FrLi₅(BO₃)₂ (No. 15) by r²SCAN + spin-orbit coupling -> spin-splitting energy ΔE (VB) 0.00 meV, coefficient α of the SOC-induced valence-band spin splitting 0.00 eV Å, CB spin splitting 0.00 meV, conduction band spin splitting parameter αc 0.00 eV Å
HfP₂S₈ (No. 118) by r²SCAN + spin-orbit coupling -> spin-splitting energy ΔE (VB) 1 meV, CB spin splitting 8 meV
Ag₂MgGeS₄ (No. 31) by r²SCAN + spin-orbit coupling -> spin-splitting energy ΔE (VB) 0.00 meV, coefficient α of the SOC-induced valence-band spin splitting 0.08 eV Å, CB spin splitting 0.00 meV
RaF₄ (No. 166) by r²SCAN + spin-orbit coupling -> spin-splitting energy ΔE (VB) 0.00 meV, coefficient α of the SOC-induced valence-band spin splitting 0.00 eV Å, CB spin splitting 0.00 meV, conduction band spin splitting parameter αc 0.00 eV Å
beta-Hg₂MoO₄ by r²SCAN + spin-orbit coupling -> spin-splitting energy ΔE (VB) 0.00 meV, coefficient α of the SOC-induced valence-band spin splitting 0.00 eV Å, CB spin splitting 0.00 meV, conduction band spin splitting parameter αc 0.00 eV Å
CuTaO3 (C2/m) by r²SCAN + spin-orbit coupling -> spin-splitting energy ΔE (VB) 0.00 meV, coefficient α of the SOC-induced valence-band spin splitting 0.00 eV Å, CB spin splitting 0.00 meV, conduction band spin splitting parameter αc 0.00 eV Å
RbKMgH₄ (No. 63) by r²SCAN + spin-orbit coupling -> spin-splitting energy ΔE (VB) 0.00 meV, coefficient α of the SOC-induced valence-band spin splitting 0.00 eV Å, CB spin splitting 0.00 meV, conduction band spin splitting parameter αc 0.00 eV Å
IrSbAs (No. 14) by r²SCAN + spin-orbit coupling -> spin-splitting energy ΔE (VB) 0.00 meV, coefficient α of the SOC-induced valence-band spin splitting 0.00 eV Å, CB spin splitting 0.00 meV, conduction band spin splitting parameter αc 0.00 eV Å